Calculated properties

When a neutral tin-on-selenium antisite in monoclinic Sn4SeTe3 (P2/c) (periodic cell with 32 atoms) is calculated with HSE (remark: doubtful: the cells may differ in a second way, such as a distortion that only some of them made, so their differences needn't come from the stated change), the calculated occupied-unoccupied gap is 0.000 eV.

When a neutral Ag interstitial in BaAgAuSnSe4 (C2) (32-atom cell) is calculated with r2SCAN+rVV10, the calculated occupied-unoccupied gap is 0.000 eV.

When a neutral carbon interstitial in hexagonal SnGe2C (P-6m2) (periodic cell with 32 atoms) is calculated with HISS, the calculated occupied-unoccupied gap is 0.000 eV.

We ran HSEsol on a neutral P vacancy (next to 4 In) in In3GaP3As (P3m1) (32-atom cell) and found that its calculated occupied-unoccupied gap is 0.000 eV.

When a neutral oxygen vacancy (next to 3 Ga) in trigonal Ga2ZnGeO6 (P-3m1) (periodic cell with 40 atoms) is calculated with LDA, the calculated occupied-unoccupied gap is 0.000 eV.

When a neutral silicon vacancy (site 3 of 7) in triclinic Ge3Si13 (P1) (periodic cell with 32 atoms) is calculated with HSE, the calculated occupied-unoccupied gap is 0.000 eV.

When a neutral Cl vacancy in Cs2TeCl4Br2 (I4/mmm) (36-atom cell) is calculated with vdW-DF-cx, the calculated occupied-unoccupied gap is 0.527 eV.

We ran GGA-PBEsol on a neutral gallium vacancy (site 1 of 3) in rhombohedral Ga3In2P3As2 (R3m) (periodic cell with 40 atoms) and found that its calculated occupied-unoccupied gap is 0.000 eV.

When a substitutional hafnium impurity at the cobalt site in B20 cobalt monosilicide (dopant: Hf, 25%) is calculated with mBEEF, the calculated occupied-unoccupied gap is 0.000 eV.

We ran HSE on a substitutional silver impurity at the manganese site (site 2 of 3) in rhombohedral manganese tungsten oxide (Mn3WO6) (R3) (site fraction 1/12) and found that its calculated occupied-unoccupied gap is 2.167 eV, its total spin magnetic moment of the cell is 16 Bohr magnetons and its largest local spin magnetic moment μ_spin is 4.545 Bohr magnetons.

We ran GGA-PBEsol on a substitutional aluminum impurity at the tin site in hexagonal intermetallic RbSnBi (P63mc) (site fraction 1/8) (remark: doubtful: the moment doesn't fit the electron count, so bands are partly filled on this k-mesh) and found that its calculated occupied-unoccupied gap is 0.000 eV.

We ran WC on a substitutional germanium impurity at the oxygen site (site 1 of 3) in orthorhombic tantalum pentoxide (Ta2O5) (Pmmn) (dopant: Ge, 10%) and found that its calculated occupied-unoccupied gap is 0.000 eV.

We ran HSE on Co substituting for Ni in Ba3NiO4 (R-3c) (1 in 4) and found that its calculated occupied-unoccupied gap is 2.764 eV, its total spin magnetic moment of the cell is 9 Bohr magnetons and its largest local spin magnetic moment μ_spin is 2.508 Bohr magnetons.

When a neutral nitrogen vacancy (site 3 of 5) in rhombohedral gallium aluminum nitride (Ga2Al3N5) (R3m) (periodic cell with 40 atoms) is calculated with HSE, the calculated occupied-unoccupied gap is 0.000 eV.

When a neutral gallium-on-phosphorus antisite (site 2 of 2) in rhombohedral Ga3InP2Sb2 (R3m) (periodic cell with 32 atoms) is calculated with GGA-PBEsol, the calculated occupied-unoccupied gap is 0.000 eV.

We ran HSE on Er substituting for In (site 2 of 2) in In2Al4N5As (P3m1) (1 in 8) and found that its calculated occupied-unoccupied gap is 0.000 eV and its largest local spin magnetic moment μ_spin is 2.970 Bohr magnetons.

We ran BEEF-vdW on Cu substituting for Sn in SnHg3Se4 (I-42m) (1 in 4) and found that its calculated occupied-unoccupied gap is 0.000 eV.

When Pb substituting for Al (site 3 of 7) in Al7P2AsSb4 (R3m) (1 in 28) is calculated with HSE, the calculated occupied-unoccupied gap is 0.000 eV.

We ran N12 on CdSnAsSb (I212121) and found that its calculated occupied-unoccupied gap is 0.000 eV.

When Si substituting for P in Zn2Sn2PAs3 (C2) (1 in 4) is calculated with GGA-PBEsol, the calculated occupied-unoccupied gap is 0.000 eV.

When Ge substituting for Ga (site 2 of 2) in hexagonal Ga2S3 (P61) (1 in 12) is calculated with HSE, the calculated occupied-unoccupied gap is 0.000 eV.

We ran GGA-PBEsol on a substitutional vanadium impurity at the platinum site in tetragonal platinum(II) sulfide (site fraction 1/16) and found that its calculated occupied-unoccupied gap is 0.078 eV.

We ran r2SCAN+rVV10 on a substitutional cobalt impurity at the selenium site (site 2 of 3) in monoclinic zirconium triselenide (ZrSe3) (P21/m) (site fraction 1/24) (remark: doubtful: the moment doesn't fit the electron count, so bands are partly filled on this k-mesh) and found that its calculated occupied-unoccupied gap is 0.000 eV.

When orthorhombic PtSiSb (Pbca) is calculated with GGA-PBEsol, the calculated occupied-unoccupied gap is 0.042 eV.